DD-PBE0 on HSE06 geometries gives the point defect Li_Al in wurtzite AlN (charge -1, spin 1/2, about C3v symmetry, nucleus: Al with 4 N at 1.82 to 1.92 Å, 3.77 Å from the atom with the most spin, mean of 6 alike) (remark: the isotropic part lacks core polarization) an a_iso(²⁷Al) of -1.42 MHz and a ²⁷Al anisotropic hyperfine constant b (A∥ = a + 2b) of 0.33 MHz.